First-principles data

1. Mo2Pt9Zn (P4/mmm): DFT-r2SCAN maximum ρλ over the transport axes 25.1 ×10⁻¹⁶ Ω m², charge-current spin polarization Pj 40 %